Computed values

crystal, space group, system, theory, ΔE relative to the R-3m ordered structure (43% unlike pairs) [meV per atom]
Mg4Zn3O7, R-3m, R-3m order with 29% unlike pairs, rigid-ion Morse (force field), 0.135